Simulation summary

| compound | space group | system | theory | remark | result |
|---|---|---|---|---|---|
| ferroelectric orthorhombic hafnium(IV) oxide | - | O-O pair (O$_{i}$–O$_{i}$), charge 0, at a 3-fold site of O, C1 symmetry, local vibrational mode: the 2nd highest of 2, mainly a stretch of O-O | r2SCAN | its lab check passed, but had no case like this | harmonic wavenumber shift Δν̃ of the doubly ¹⁸O-labeled defect relative to the ¹⁶O/¹⁶O defect -21.3 cm-1; Δω$_{harm}$ (¹⁶O → ¹⁸O, one O at 1.46 Å from the defect O) -28.4 cm-1 |
| zinc blende gallium monoarsenide | - | Si-C pair (Si$_{Ga}$–C$_{As}$), charge 0, C3v symmetry, local vibrational mode: the 4th highest of 4 | r2SCAN | - | Δω$_{harm}$ (²⁸Si→³⁰Si at defect Si) -6.9 cm-1; ¹²C→¹³C isotope shift of the harmonic frequency for the defect's C atom -1.6 cm-1 |
| wurtzite gallium mononitride | - | Si-Cd pair (Si$_{Ga}$–Cd$_{Ga}$), charge 0, C1 symmetry, local vibrational mode: the 3rd highest of 10 found about its light atoms, mainly a stretch of N-Si | r2SCAN | the defect has a further local mode, which wasn't calculated; may lie within the host's longitudinal optical band | Δω$_{harm}$ (²⁸Si→³⁰Si at defect Si) -3.8 cm-1; change in harmonic vibrational frequency upon ¹⁵N labeling of one ¹⁴N located 1.78 Å from the Si of the defect -13.6 cm-1 |
| zincite (zinc monoxide) | - | Li-Cu pair (Li$_{i}$–Cu$_{Zn}$), charge 0, Cs symmetry, local vibrational mode: the highest of 7, mostly of atoms other than the defect's Li | r2SCAN | its lab check passed, but had no case like this | harmonic isotopic shift on replacing a nearby ¹⁶O with ¹⁸O -17.7 cm-1 |
| rock salt magnesium monoxide | - | N-N pair (N$_{O}$–N$_{O}$), charge +2, D2h symmetry, local vibrational mode: the 2nd highest of 2 | r2SCAN | its lab check passed, but had no case like this | harmonic isotopic shift on replacing both ¹⁴N atoms of the defect with ¹⁵N -9.8 cm-1 |
| monoclinic zirconium(IV) oxide | #14 | Y-C pair (Y$_{Zr}$–C$_{O}$), charge +2, at a 3-fold site of O, C1 symmetry, local vibrational mode: the highest of 2, mainly a stretch of O-C | r2SCAN | its lab check passed, but had no case like this | ¹²C→¹³C isotope shift of the harmonic frequency for the defect's C atom -25.6 cm-1; ¹⁶O → ¹⁸O isotope shift of the harmonic frequency for an O atom 1.37 Å from the defect C atom -20.3 cm-1 |
| cubic boron monoarsenide | - | H-vacancy pair (H$_{i}$–V$_{B}$), charge 0, C3v symmetry, local vibrational mode: the 2nd highest of 2, a bend or wag of H across its bond to As, 2-fold degenerate, in a phonon gap | r2SCAN | its lab check passed, but had no case like this | change in harmonic wavenumber upon deuteration at the defect's H site -126.1 cm-1; harmonic isotopic frequency ratio ω_H/ω$_{D}$ (D substituted for the H atom of the defect) 1.323 |
| zinc-blende InP | F-43m | Si on In's site next to a vacancy of P, charge +1, Cs symmetry, local vibrational mode: the highest of 5 | r2SCAN | - | Δω$_{harm}$ (²⁸Si→³⁰Si at defect Si) -8.0 cm-1 |
| 2H-tungsten(IV) selenide | #194 | Ta-O pair (Ta$_{W}$–O$_{Se}$), 2H polytype, at the measured lattice, charge -1, Cs symmetry, local vibrational mode: the highest of 4 | r2SCAN | - | harmonic wavenumber shift Δν on substituting ¹⁸O for ¹⁶O at the defect's oxygen site -28.0 cm-1 |
| rhombohedral lanthanum aluminium oxide | - | N-N pair (N$_{O}$–N$_{O}$), charge +4, C1 symmetry, local vibrational mode: the only one, mainly a stretch of N-N | r2SCAN | its lab check passed, but had no case like this; the structure may be metastable in r2SCAN | harmonic isotopic shift on replacing both ¹⁴N atoms of the defect with ¹⁵N -75.9 cm-1 |